Ti5BBi3 in P63/mcm, #193; r2SCAN meta-GGA; Bi 6p PDOS per atom integrated over occupied states: 3.6; normalized first moment of the occupied Bi 6p projected density of states about E_F: -4.03 eV
EuRuB in P4/nmm; r2SCAN+rVV10; B 2p PDOS per atom integrated over occupied states: 2.3; normalized first moment of the occupied B 2p projected density of states about E_F: -3.44 eV
Ba2Pt6GaAs in R-3m, #166; r2SCAN meta-GGA; Ga 4p PDOS per atom integrated over occupied states: 2.4; normalized first moment of the occupied Ga 4p projected density of states about E_F: -3.44 eV; As 4s PDOS per atom integrated over occupied states: 1.5; normalized first moment of the occupied As 4s projected density of states about E_F: -12.73 eV; As 4p PDOS per atom integrated over occupied states: 3.8; normalized first moment of the occupied As 4p projected density of states about E_F: -4.82 eV
CuAgAu6 in P4/mmm, #123; r2SCAN meta-GGA; Cu 3d PDOS per atom integrated over occupied states: 9.8; normalized first moment of the occupied Cu 3d projected density of states about E_F: -2.28 eV; Ag 4d PDOS per atom integrated over occupied states: 9.9; normalized first moment of the occupied Ag 4d projected density of states about E_F: -4.58 eV; Au 5d PDOS per atom integrated over occupied states: 9.8; normalized first moment of the occupied Au 5d projected density of states about E_F: -4.49 eV
YIr3Si2 in Imma, #74; r2SCAN meta-GGA; Y 4d PDOS per atom integrated over occupied states: 2.0; normalized first moment of the occupied Y 4d projected density of states about E_F: -3.06 eV; Ir 5d PDOS per atom integrated over occupied states: 8.1; normalized first moment of the occupied Ir 5d projected density of states about E_F: -3.43 eV; Si 3p PDOS per atom integrated over occupied states: 2.8; normalized first moment of the occupied Si 3p projected density of states about E_F: -5.01 eV
Ac2PH2I in P-3m1, #164; r2SCAN meta-GGA; Ac 6d PDOS per atom integrated over occupied states: 1.9; Ac 5f PDOS per atom integrated over occupied states: 0.4; normalized first moment of the occupied Ac 5f projected density of states about the VBM: -1.69 eV; P 3p PDOS per atom integrated over occupied states: 3.8; normalized first moment of the occupied P 3p projected density of states about the VBM: -0.79 eV; H 1s PDOS per atom integrated over occupied states: 1.1
ordered Cs1.5Rb0.5MgBr4 in P-3m1, #164; r2SCAN+rVV10; Cs 5p PDOS per atom integrated over occupied states: 6.0; normalized first moment of the occupied Cs 5p projected density of states about the VBM: -6.66 eV; Rb 4p PDOS per atom integrated over occupied states: 6.0; normalized first moment of the occupied Rb 4p projected density of states about the VBM: -8.95 eV; Br 4p PDOS per atom integrated over occupied states: 5.8; normalized first moment of the occupied Br 4p projected density of states about the VBM: -0.84 eV
Sr2PdCu4Ga3 in P-4m2; r2SCAN meta-GGA; Ga 4p PDOS per atom integrated over occupied states: 2.7; normalized first moment of the occupied Ga 4p projected density of states about E_F: -2.41 eV
ScPdZn in P-62m, #189; r2SCAN meta-GGA; Sc 3d PDOS per atom integrated over occupied states: 1.9; normalized first moment of the occupied Sc 3d projected density of states about E_F: -2.14 eV; Pd 4d PDOS per atom integrated over occupied states: 9.4; normalized first moment of the occupied Pd 4d projected density of states about E_F: -3.65 eV; Zn 3d PDOS per atom integrated over occupied states: 10; normalized first moment of the occupied Zn 3d projected density of states about E_F: -7.32 eV
C14H8O2N2Br2 in P-1, #2; r2SCAN+rVV10; C 2p PDOS per atom integrated over occupied states: 2.5; normalized first moment of the occupied C 2p projected density of states about the VBM: -5.75 eV; H 1s PDOS per atom integrated over occupied states: 0.6; normalized first moment of the occupied H 1s projected density of states about the VBM: -7.34 eV; O 2p PDOS per atom integrated over occupied states: 4.6; normalized first moment of the occupied O 2p projected density of states about the VBM: -4.09 eV
Mg4In5 in I4/mmm, #139; r2SCAN meta-GGA; In 5s PDOS per atom integrated over occupied states: 1.4; normalized first moment of the occupied In 5s projected density of states about E_F: -5.14 eV; In 5p PDOS per atom integrated over occupied states: 2.4; normalized first moment of the occupied In 5p projected density of states about E_F: -3.31 eV
TiCu2Al3 in Cmmm, #65; r2SCAN meta-GGA; Ti 3d PDOS per atom integrated over occupied states: 3.2; normalized first moment of the occupied Ti 3d projected density of states about E_F: -1.62 eV; Cu 3d PDOS per atom integrated over occupied states: 9.7; normalized first moment of the occupied Cu 3d projected density of states about E_F: -3.67 eV; Al 3p PDOS per atom integrated over occupied states: 2.4; normalized first moment of the occupied Al 3p projected density of states about E_F: -3.80 eV